First-principles data

According to rev-vdW-DF2, CHOH_ads on tungsten (110) (remark: some starts fell apart, so it may be short-lived) has a minimum adsorbate–surface C–W distance of 2.12 Å, a minimum adsorbate–surface O–W distance of 2.21 Å, a d(C–H) in the adsorbate of 1.12 Å, a d(C–O) in the adsorbate of 1.50 Å and a d(O–H) in the adsorbate of 0.98 Å.